First-principles data

[Mn(C6H5N3)(H2O)5]2+ cation in aqueous media, octahedral, sextet, ligand bound by 1 ring N, protonated at ring N; ligand, in any protonation state: benzotriazole
functional: B3LYP-D4/C-PCM with no outer waters
Mn-N(ring) coordination bond length: 2.215 Å
shortest Mn–O(aqua) bond length: 2.214 Å
Mn–H2O bond length (max): 2.234 Å